Computed values

Crystal	Space group	Functional	Minimum distance from Mg to its nearest neighbors [Å]	Distance from Mg to its farthest first-shell neighbor [Å]
MgSn3PbSe5	Cm	HSE06	2.745	2.857
MgCd3Zn2Se6	Cm	r²SCAN	2.550	2.625
monoclinic Mg2CdZnS4	Cm	r²SCAN	2.425	2.455
Mg2Zn4Se5Te	Cm	HSE06	2.545	2.726